Calculated properties

| compound | space group | case | functional | result |
|---|---|---|---|---|
| hexagonal niobium zinc aluminum carbide (Nb4ZnAlC2) | P-6m2, #187 | - | TM | density of electronic states g(E) within roughly 0.4 eV on either side of the Fermi level 0.441 states/eV per atom |
| hexagonal lanthanum platinum arsenide (LaPtAs) | P63/mmc, #194 | Zn replacing As (Zn_As), 1 in 12 | PBEsol | density of electronic states g(E) within roughly 0.4 eV on either side of the Fermi level 0.355 states/eV per atom |
| tetragonal CaPtGeSi2 | I4mm, #107 | Pb replacing Ge (Pb_Ge), 1 in 9 | r2SCAN+SOC | density of electronic states g(E) within roughly 0.4 eV on either side of the Fermi level 0.268 states/eV per atom |
| tetragonal intermetallic SrMgTiPt2 | I-4m2, #119 | - | HSE06 | density of electronic states g(E) within roughly 0.4 eV on either side of the Fermi level 0.613 states/eV per atom |
| trigonal hafnium tantalum niobium nitride (HfTa2NbN4) | P3m1, #156 | - | PBEsol | density of electronic states g(E) within roughly 0.4 eV on either side of the Fermi level 0.232 states/eV per atom |
| orthorhombic ruthenium diboride | - | Mg replacing Ru (Mg_Ru), 1 in 8 | PBEsol | density of electronic states g(E) within roughly 0.4 eV on either side of the Fermi level 0.260 states/eV per atom |
| Ti3Se4 | P63/m | Ge substituting for Ti, 1 in 12 | rev-vdW-DF2 | density of electronic states g(E) within roughly 0.4 eV on either side of the Fermi level 0.666 states/eV per atom |
| TiMo3Te8 | Pmm2 | - | HSE12 | density of electronic states g(E) within roughly 0.4 eV on either side of the Fermi level 0.275 states/eV per atom |
| tetragonal strontium platinum gold nitride (Sr2PtAuN) | P4/mmm, #123 | neutral vacancy on the N sublattice (V_N), 30-atom cell | PBEsol | density of electronic states g(E) within roughly 0.4 eV on either side of the Fermi level 0.466 states/eV per atom |
| famatinite Cu3SbS4 | I-42m, #121 | Bi replacing Sb (Bi_Sb), 1 in 4 | HSE06 | density of electronic states g(E) within roughly 0.4 eV on either side of the Fermi level 0.088 states/eV per atom |
| ZrTiMoCu | F-43m | Ta substituting for Ti, 1 in 8 | optB86b-vdW | density of electronic states g(E) within roughly 0.4 eV on either side of the Fermi level 0.795 states/eV per atom |
| tetragonal intermetallic MoPd6Zn | P4/mmm, #123 | W replacing Mo (W_Mo), 1 in 4 | r2SCAN | density of electronic states g(E) within roughly 0.4 eV on either side of the Fermi level 0.537 states/eV per atom |
| orthorhombic intermetallic PtPd2Al | Fmmm, #69 | Sn replacing Al (Sn_Al), 1 in 8 | r2SCAN+rVV10 | density of electronic states g(E) within roughly 0.4 eV on either side of the Fermi level 0.528 states/eV per atom |
| hexagonal niobium vanadium nitride (Nb4VN5) | P-6m2, #187 | C replacing N (C_N) (site 2 of 3), 1 in 20 | HSE03 | density of electronic states g(E) within roughly 0.4 eV on either side of the Fermi level 0.175 states/eV per atom |
| monoclinic intermetallic Ti9In2Pd16 | Cm, #8 | close pair | r2SCAN | density of electronic states g(E) within roughly 0.4 eV on either side of the Fermi level 0.472 states/eV per atom; pair binding energy (negative = bound) 0.796 eV |
| tetragonal intermetallic Pd5AuCu2 | I4/mmm, #139 | Cd replacing Cu (Cd_Cu), 25% Cd | PBEsol | density of electronic states g(E) within roughly 0.4 eV on either side of the Fermi level 0.836 states/eV per atom |